DFT results

We ran DFT-PBE on PdPt3SiGe3 (Pm) (-1.6% biaxial strain in the (010) plane) and found that its density of states within about 0.2 eV of the Fermi energy is 0.264 states/eV per atom, its total energy per atom referenced to zero strain is 5.043 meV per atom and its average of the two in-plane principal stresses (tension taken as positive) is -3.041 GPa.
When CuRu (Cmmm) is calculated with vdW-DF-C09, the density of states within about 0.2 eV of the Fermi energy is 1.290 states/eV per atom and the ⟨v$_F$⟩ is 3.519 10⁵ m/s.
When As$_2$Ga$_3$P (Pmm2) ((100)-plane biaxial strain: +1%) is calculated with DFT-PBEsol, the direction-averaged hole mass m$_h$ (harmonic mean) is 0.108 m₀, the total energy per atom referenced to zero strain is 1.760 meV per atom and the average of the two in-plane principal stresses (tension taken as positive) is 1.508 GPa.
When B$_3$N$_6$Sc$_2$Y (C2) is calculated with DFT-PBEsol, the calculated density is 3.208 g/cm³, the average nearest-neighbor distance ⟨d$_{NN}$⟩ is 1.545 Å, the unit-cell parameter a is 5.491 Å, the lattice parameter b is 10.91 Å, the length of lattice vector c is 5.638 Å and the conventional-cell β is 115.1 degrees.
When a 2D sheet of InSbSe$_2$Te (at the lattice parameters of BiSbSe$_2$Te) is calculated with PBE0@PBE, the calculated min. direct gap is 2.154 eV.
When ordered Sb$_2$S$_{0.5}$Te$_{2.5}$ (Pm) is calculated with PBE+D3(BJ), the cell volume per atom is 30.3 Å³ per atom.
We ran CHGNet 0.3.0 (machine-learned potential) on CaGeH$_2$O$_4$ (I$\bar{4}$2d) (pressurized to 6 GPa) and found that its cell volume per atom is 9.9 Å³ per atom.
When matlockite-type SrFCl (P4/nmm) (+1.2% biaxial strain in the (001) plane) is calculated with HSE06@PBE, the calculated min. direct gap is 7.378 eV.
When Hg$_6$S$_7$Zn (I$\bar{4}$m2) is calculated with Stillinger-Weber (force field) (remark: without LO-TO splitting), the highest-frequency Γ mode without LO–TO splitting is 427 cm^-1.
When ordered In$_{0.25}$Ga$_{0.5}$Al$_{0.25}$Sb (Pmm2) (pressurized to 6 GPa) is calculated with GW (G0W0 from PBE), the calculated min. direct gap is 1.219 eV.
When ordered Sc$_{0.75}$Ga$_{0.25}$N (Pmmm) (at the lattice parameters of Sc$_3$InN$_4$) is calculated with PET-MAD-S 1.6 (machine-learned potential), the bulk elastic modulus is 153 GPa.
When ordered WSe$_{0.25}$Te$_{1.75}$ (Pm) (shear strain of +2.25% between the [001] and [010] directions) is calculated with PBE+D3(BJ), the density of states within about 0.4 eV of the Fermi energy is 0.286 states/eV per atom, the total energy per atom referenced to zero strain is 1.394 meV per atom and the shearing stress (τ) is 0.819 GPa.